Computed values

Formula	Symmetry	System	Method	Remark	Surface energy σ [J/m^2]
(101̄0) Be₂AlPSe₂ surface	P6₃mc, #186	-	r2SCAN	-	0.51
(0001) Mn₂Ru₄N surface	P3̄m1, #164	-	r2SCAN	-	2.30
Co5Ni7	Cmmm	(201) surface	r2SCAN	-	2.24
SnSeS	P-3m1	(0001) surface	r²SCAN+rVV10	-	0.14
(401̄) In₃S₄ surface	C2/m, #12	-	r2SCAN	-	0.19
(001) Na₂Sn₂S₃ surface	Cm, #8	-	r2SCAN	may be polar	0.21
L10 FeNi	P4/mmm	(001) surface	r2SCAN	-	2.64
(110) Ta₃Ge surface	P4₂/n, #86	-	PBEsol	-	2.17
(101̄3) Ca₃Mg₂Cu₂As₄ surface	P3̄m1, #164	-	r2SCAN	-	0.76
HgCdTe2	F-43m	(100) surface	r²SCAN+rVV10	-	0.34
RuSeS	P213	(100) surface	r2SCAN	-	1.13
(123̄0) CsMo₃S₃ surface	P6₃/m, #176	-	r²SCAN+rVV10	-	0.37
(310) Mg₂SiO₄ surface	Fd3̄m, #227	-	r2SCAN	-	1.81
NdMnB4	Pbam	(011) surface	r2SCAN	-	2.30
(011̄2) CoAlO₃ surface	R3c, #161	spin-unpolarized	r2SCAN	may be polar	1.87
TaMo	Cmmm	(151) surface	r2SCAN	-	3.16
Pd2H3	R-3c	(10-10) surface	r2SCAN	-	0.47
(100) Ba₁₀Au₅Al surface	Fmm2, #42	-	r2SCAN	-	0.39
InGaS2	Pnma	(100) surface	r²SCAN+rVV10	-	0.66
(001) GaTeCl surface	Pbca, #61	-	r²SCAN+rVV10	-	0.10
(110) GeSe₂ surface	Fdd2, #43	-	r²SCAN+rVV10	-	0.35
(112̄1) InSnBi surface	P6₃/mmc, #194	-	r²SCAN+rVV10	-	0.49
(100) Be₂GeSiN₄ surface	I4̄, #82	-	r2SCAN	-	3.80
(010) Cs₃GaO₃ surface	P2₁/c, #14	-	r2SCAN	-	0.28
(101̄) CuAl₂Si₂As₅ surface	C2, #5	-	r2SCAN	-	0.83
(110) Mg₆Pd₃Sn surface	Cmmm, #65	-	r2SCAN	-	0.93
(001) Ag₂Sn₂Te₃ surface	P2₁/c, #14	-	r²SCAN+rVV10	-	0.38
(112̄3) Y₂MoRu₃ surface	R3̄m, #166	-	r2SCAN	-	1.99
(011̄2) BeGaAsTe surface	P3m1, #156	-	r²SCAN+rVV10	may be polar	0.95
(031) Cs₂InAsTe surface	Ima2, #46	-	r²SCAN+rVV10	-	0.24
(100) Hf₅BN₄ surface	I4/m, #87	-	r2SCAN	-	2.18
(0001) Hf₃C₂O surface	P3̄m1, #164	-	r2SCAN	-	1.09